Computed values

- 4H-carborundum, Be–Mg complex (Be_Si–Mg_Si), kk configuration on Si sites, total magnetic moment 0 μ_B for q = -2 and 1 μ_B for q = -3, metastable configuration for q = -3: r²SCAN (remark: the spin is unsure; the pair isn't bound at some charges; such values missed their lab check) emission width at 0 K (electron capture at charge -2) 0.37 eV, emission width at 0 K (hole capture at charge -3) 0.30 eV
- Al2SiO5 on GaN(0001), Ga atom (bonded to 1 O at 1.89 Å and 3 N at 1.93 to 1.95 Å; bonded to the added O; 0.9 Å into the GaN from the interface at the Ga face (0001) of GaN) at a Ga dangling bond (backed by three N) with added OH (charge 0; 0.2 Å into the amorphous Al2SiO5 from the interface at the Ga face (0001) of GaN) in a stack: r2SCAN ΔSCF on HSE06 geometries (remark: atoms' shifts narrowly missed their lab check; one small model of the interface) core-level Ga 2p binding-energy shift (relative to the same atom without the defect) 0.65 eV
- Co(CO)2(NO)(a) → Co(CO)(NO)(a) + CO(a) on the cobalt (0001) surface: harmonic transition-state theory on RPBE//rev-vdW-DF2 (remark: a ligand is bound by another atom than usual) log10 of the forward rate constant in s⁻¹ (200 °C) 8.4, log10 of the forward rate constant in s⁻¹ (300 °C) 9.2, log10 of the forward rate constant in s⁻¹ (400 °C) 9.7
- ferroelectric orthorhombic hafnium(IV) oxide, substitutional C impurity at the O site, O site, CN = 4 (Hf), d_avg = 2.18 Å, M = 0 μB (q = +2), 1 μB (q = +1), metastable at q = +1: HISS (remark: it has rearranged away from the named sites; this method missed its lab check) transition level above valence band (+2/+1) 5.20 eV, transition level below conduction band (+2/+1) 1.77 eV
- a-GaZnO (Ga:Zn = 1:2), Zn atom (bonded to 4 O; to 3 O without the defect; 3.16 Å from the defect) at interstitial H (charge +1; as a hydroxyl; nearest metals Zn at 2.4 Å, Zn at 2.5 Å, Zn at 2.6 Å, Zn at 3.2 Å and Zn at 3.2 Å): r²SCAN (remark: such values missed their lab check; a learned potential made the glass) quadrupole coupling C_Q of ⁶⁷Zn 31.0 MHz, field-gradient asymmetry η 0.39
- a 2-atom Rh cluster on Si(111), with one CH3 on each top Si atom, unreacted with the surface: HSE06+D3(BJ)//r2SCAN+rVV10 (remark: the same calculation in r2SCAN+rVV10 missed its lab check; may include a change of the surface itself; an atom lies within the surface; the lowest form lies wholly beneath the top layer; the two forms lie at unlike depths, so it's no preference of shape) energy of the heaped or upright form less the flat-lying form 5.76 eV
- the gas-phase ligand exchange TaH3Cp2 + AlCl3 → TaH2Cp2Cl + AlHCl2: ωB97X-D3(BJ) Ta-H distance (reacting bond in the first reactant) 1.77 Å, Ta-H Mayer bond order (reacting bond in the first reactant) 0.92, Hirshfeld charge on the Ta in the first reactant 0.25 e, Al-Cl distance (reacting bond in the second reactant) 2.07 Å, Al-Cl Mayer bond order (reacting bond in the second reactant) 1.27, Hirshfeld charge on the Al in the second reactant 0.54 e
- reaction Al(CH3O)I2* → AlI2* + CH3O* on Al-terminated D0₂₃-ZrAl3(110): harmonic transition-state theory on RPBE//rev-vdW-DF2 log10 of the forward rate constant in s⁻¹ (200 °C) 6.0, log10 of the forward rate constant in s⁻¹ (300 °C) 7.2, log10 of the forward rate constant in s⁻¹ (400 °C) 8.1, log10 of the backward rate constant in s⁻¹ (300 °C, per site at unit coverages) 8.3, log10 of the reaction probability per collision from the gas (300 °C) 0.0
- clean (111) surface of Cu, reaction Me* + H* → CH4 (ligand's removal by adsorbed hydrogen; following CH4 → Me* + H*), surface cell area 0.88 nm²: r2SCAN+rVV10 H-C distance at the transition state (a bond that the reaction forms) 1.72 Å, H-Cu distance at the transition state (a bond that the reaction breaks, shortest of 3) 1.61 Å, H-Cu distance at the transition state (a bond that the reaction breaks, longest of 3) 1.84 Å, C-Cu distance at the transition state (a bond that the reaction breaks, shortest of 3) 2.11 Å, C-Cu distance at the transition state (a bond that the reaction breaks, longest of 3) 3.53 Å, lower bound on the transition state's imaginary frequency 939 cm-1
- elementary step RuF4* → RuF3* + F* at the Al/Ru-terminated (110) surface of RuAl: harmonic transition-state theory on optB88-vdW//rev-vdW-DF2 (remark: the same calculation in rev-vdW-DF2 missed its lab check on barriers) log10 of the forward rate constant in s⁻¹ (200 °C) 7.2, log10 of the forward rate constant in s⁻¹ (300 °C) 8.2, log10 of the forward rate constant in s⁻¹ (400 °C) 8.9, log10 of the backward rate constant in s⁻¹ (300 °C, per site at unit coverages) 2.9
- bare β-Ga2O3(010), C atom (in C4H12N2Si; bonded to 3 H and N; C-N 1.50 Å) of reacted SiH(NMe2)3 (split into C4H12N2Si (on Ga and O), H (on Ga) and C2H6N (on Ga)), coverage 0.73 per nm²: r2SCAN ΔSCF on r2SCAN+rVV10 geometries (remark: its lab check passed, but had no case like this; the surface is metastable, as it has a lower form; other products may be lower) core-level C 1s binding energy (from the vacuum level of the adsorbate-free surface, calibrated to one measured line) 291.83 eV
- (V_O + 2H) defect near the interface of orthorhombic Hf0.5Zr0.5O2(100) on an amorphous SiO2 layer, at a depth of 3.0 Å in orthorhombic Hf0.5Zr0.5O2, measured from interface 1: HISS (remark: one site in one model; a metastable level in HSE06; the passivant doesn't stay bonded at the defect; a nearby site is lower; a lower state of another sort isn't counted; its depth differs with its charge; the same calculation in HSE06 missed its lab check) transition level above valence band of orthorhombic Hf0.5Zr0.5O2 (+4/+3) 4.08 eV
- argutite (germanium(IV) oxide), Ga–Ga complex (Ga_Ge–Ga_Ge), charge 0, spin 1, about Cs symmetry, nucleus: Ge with 6 O at 1.82 to 1.93 Å, 1.93 Å from the atom with the most spin: DD-PBE0 on HSE06 geometries quadrupole coupling eQVzz/h of ⁷³Ge 19.2 MHz, net spin on the atom (in its Voronoi cell) -0.008 electrons
- tetragonal strontium titanium trioxide (I4/mcm), substitutional Mo impurity at the Ti site, charge 0, spin 1, about C4h symmetry, nucleus: Ti with 6 O at 1.88 to 1.99 Å, 3.9 Å from the atom with the most spin, mean of 2 alike: PBEsol on HSE06 geometries (remark: hardly checked against measurements for such a metal; much of the isotropic part may be the PAW potential's error; some of the distortion may be the host's own; the orbital term is left out, and may be large) isotropic ⁴⁷Ti hyperfine coupling a 2.57 MHz
- La2O3 in the amorphous state, reaction La-O + H2 → La-H + H-O of one molecule with one La-O bond, at one 2.39 Å bond selected for low transition-state and product energies, attacked La coordinated by 6 O, leaving O by 3 La, La–O–La angles of 105° and 106° to the breaking bond: PBE0-D3(BJ) on r2SCAN+rVV10 geometries (remark: barely checked against measurements; a learned potential made the glass; probably about 0.2 eV too low, to judge by coupled cluster on molecules; the search is unsure in glasses with a metal; the attacked bond doesn't fully break) transition-state energy (relative to the free gas and the empty glass) 0.16 eV, activation barrier (from the molecule's lowest state beside the bond) 0.11 eV
- Zn interstitial near the interface of noncrystalline SiO2 on noncrystalline InGaZnO4 (model 2), 0.0 Å into the amorphous InGaZnO4 from interface 1, bonded to 4 O at charge +2: HISS (remark: one site in one model; shallow levels aren't counted; includes a wider rearrangement of the stack; the defect moves or rebonds away from this site) stable charge across the gap of amorphous InGaZnO4 2 e
- cubic diamond (carbon), substitutional Ga, charge +1, spin 1, about C3v symmetry, nucleus: C with 4 C at 1.53 to 1.54 Å, 3.73 Å from the atom with the most spin, mean of 6 alike: DD-PBE0 on HSE06 geometries (remark: probably depends on the cell's size) isotropic ¹³C hyperfine coupling a 1.11 MHz, axial ¹³C hyperfine coupling b (A∥ = a + 2b) 0.93 MHz, net spin on the atom (in its Voronoi cell) 0.011 electrons
- a-GaZnO (Ga:Zn = 5:1), Ga atom (neighbours O at 1.84, 1.89, 1.92, 2.06 and 2.09 Å; nearest metal Ga at 2.88 Å; 2.98 Å from the defect) at an O vacancy (charge +1; the missing O was bonded to 4 Ga; nearest metals Ga at 1.8 Å, Ga at 2.0 Å, Ga at 2.2 Å, Ga at 2.4 Å and Ga at 3.0 Å): r²SCAN (remark: a learned potential made the glass; this form is never the stable one in HSE06) net s spin on the atom (in its PAW sphere) 0.007 electrons, net p spin on the atom (in its PAW sphere) 0.005 electrons, net d spin on the atom (in its PAW sphere) 0.001 electrons
- wurtzite AlN (P63mc), W on Al's site, charge -1, spin 2, about Cs symmetry, nucleus: N with 3 Al at 1.83 to 1.86 Å and 1 W at 2.16 Å, 2.16 Å from the atom with the most spin, mean of 2 alike: HSE06 (remark: sensitive to the k-mesh) principal ¹⁴N hyperfine value (smallest in size) 2.11 MHz, principal ¹⁴N hyperfine value (middle in size) 3.08 MHz, principal ¹⁴N hyperfine value (largest in size) 3.78 MHz, core-polarization part of the isotropic ¹⁴N hyperfine coupling -1.03 MHz
- NH3-assisted hydrolysis of the Ge–Si bond in the SiGe cluster model Ge(SiH3)2(OH)-SiH3 in aqueous solution, 3 additional explicit water molecules, 1 M etchant, associative mechanism: B3LYP-D4/C-PCM (remark: this method missed its lab check; ωB97M-V's barriers for Ge and SiGe are far above those from measured etch rates) Gibbs energy rise at 25 °C (between the two points that set ωB97M-V's barrier) 123.4 kJ/mol
- a single Nb adatom on Pt(111): r2SCAN+rVV10 (remark: the program warned about an electronic state) distance to the nearest Pt atom (at its lowest site) 2.36 Å, height above the clean surface's outermost atom (at its lowest site) 1.66 Å, Bader charge (at its lowest site) 1.39 e, magnitude of its Hirshfeld spin moment (at its lowest site) 0.00 μB, energy in the hcp hollow less that in the fcc hollow 0.052 eV
- I elimination from adsorbed TaI5 to adsorbed TaI4 on Al-terminated Al3Ta(110) already carrying 5.7 I/nm², 1.4 nm² surface supercell: rev-vdW-DF2 (remark: this method missed its lab check on clean surfaces' barriers; the layer rearranges into a higher form than its reference, and a lower one may exist; any barrier to entering the layer is left out; no saddle was found on the path) energy of the proposed path's top relative to the gas-phase reactant -0.11 eV
- adsorbate-free W(110) surface, ordered monolayer of the carboxylic acid C12H22O2 (R-COOH → RCOO* + ½ H2, R = undec-10-enyl): r2SCAN+rVV10 on rev-vdW-DF2 geometries (remark: not checked against measurements; a small difference, which magnifies errors; at one density or more, a carboxylate has bent over, and binds through its carbon too) reaction energy per added molecule (on going from 3.54 to 4.04 per nm², negative if favourable) -2.4 eV, reaction energy per added molecule (on going from 4.04 to 4.72 per nm², negative if favourable) -3.5 eV
- amorphous Si3N4 with 4.3 NH2 and 4.3 NH per nm², band of the antisymmetric N-H stretch of hydrogen-bonded NH2 bonded to Si (one mode per cell) at the reacting site before the step N-H* + HfCl4 → N-HfCl3* + HCl, 1.2 nm² cell: PBEsol (remark: not checked against measurements; one small patch, and a learned potential made the glass; rough, from few k-points) infrared intensity (per cell, summed over both in-plane directions) 94 km/mol
- Si52N56H16 supercell representing Si-rich amorphous SiN:H with 13 at% H, reaction Si-N + HBr → Si-Br + H-N of one molecule with one Si-N bond, one 1.78 Å Si–N linkage selected for low TS energy, attack at the Si center bearing 3 N and 1 Si, leaving N bridging 3 Si at 103° and 113° to the linkage: r2SCAN+rVV10 (remark: the glass is a bond-switching model) zero-point correction to the energy of the molecule beside the bond before it reacts (relative to the free gas and the empty glass) 0.04 eV
- ligand redistribution GeH3Cl(g) + SiH4(g) → GeH4(g) + SiH3Cl(g): ωB97X-D3(BJ) activation entropy at 298 K and 1 bar (from separated reactants, singlet path) -121.1 J/(mol K), zero-point contribution to the activation enthalpy (from separated reactants, singlet path) 5.4 kJ/mol
- SiIOCH3 adsorbed on Si-terminated ZrSi2(021) (c < a < b): r2SCAN+rVV10//rev-vdW-DF2 (remark: the same calculation in rev-vdW-DF2 missed its lab check) formation energy (against CH4(g), H2O(g), SiH4(g), HI(g) and H2(g)) -1.54 eV
- tungsten monocarbide (P-6m2), interstitial S, most stable configuration, S on the site of a displaced C atom, 6 W and 9 C neighboring S, host C left off lattice positions: r²SCAN Bader charge of S -1.05 e, Bader volume of S 12.8 Å³
- zinc blende gallium monophosphide, substitutional Ni impurity at the Ga site, most favourable atomic arrangement for each defect charge: HSE06 (remark: not checked against measurements) relaxation volume (charge -1, Fermi level at the valence band top) -4.1 Å³, relaxation volume (charge -1, Fermi level at the conduction band bottom) -0.9 Å³, slope of the formation energy with tensile biaxial strain in the (001) plane (charge -1, Fermi level at the valence band top) 26 meV/%, slope of the formation energy with tensile strain under uniaxial stress along [110] (charge -1, Fermi level at the valence band top, minimum over orientations) -2 meV/%, slope of the formation energy with tensile strain under uniaxial stress along [110] (charge -1, Fermi level at the valence band top, maximum over orientations) 27 meV/%
- α-aluminium trifluoride (R-3c), substitutional Ca impurity at the Al site: HSE06 (remark: the carriers may be the host's own; a charge may not be stable; a further charge may be stable; not checked against measurements) highest stable charge 1 e
- HfZrO4 (Pc), Mg on Hf's site next to Y on Zr's site, an ordered alloy, in its lowest form at each charge: DD-r2SCAN (remark: the pair may not be bound; its two charges lie on unlike sites or axes; not checked against measurements) transition level above valence band (-1/-3) 1.64 eV, pressure coefficient of the transition level's height above the valence band (-1/-3) 9 meV/GPa, pressure coefficient of the transition level's depth below the conduction band (-1/-3) 5 meV/GPa
- As on Si's site near the interface of SiO2 on Si0.75Ge0.25(001) strained to Si, 1.2 Å into the amorphous SiO2 from interface 1, at a site bonded to 4 O: HSE06 (remark: one site in one model) net spin moment (charge state 0) 1 μB, length of the As atom's shortest bond, to O (charge state 0) 1.765 Å, intrinsic atomic orbital (IAO) charge of the As atom (charge state 0) 1.34 e, largest Hirshfeld spin of one atom, on Si (charge state 0) 0.49 μB